Ca2Ti2SnO8 [C2/m], -3% uniaxial strain along [001] by HSE06 -> cell length a 11.33 Å, unit cell dimension b 6.165 Å, unit cell dimension c 5.074 Å, mass density 4.240 g/cm3, average nearest-neighbor distance 1.990 Å, minimum first-shell coordination distance d_min of Ti 1.883 Å
BiSbSi2O7 [C2] by r2SCAN -> cell length a 7.002 Å, unit cell dimension b 9.259 Å, unit cell dimension c 4.654 Å, mass density 5.567 g/cm3, average nearest-neighbor distance 1.731 Å, conventional unit cell angle β 99.51 degrees
Sc4GeTe3 [Cmmm], P2/m-type ordering by r2SCAN -> cell length a 8.280 Å, unit cell dimension b 11.64 Å, unit cell dimension c 4.080 Å, mass density 5.364 g/cm3, average nearest-neighbor distance 2.806 Å
Sn3Co2Fe3 [R3m], pressurized to 3 GPa by PBEsol -> cell length a 4.210 Å, unit cell dimension c 21.22 Å, mass density 9.812 g/cm3, average nearest-neighbor distance 2.549 Å, Sn-site bond distance averaged over the first neighbor shell 2.689 Å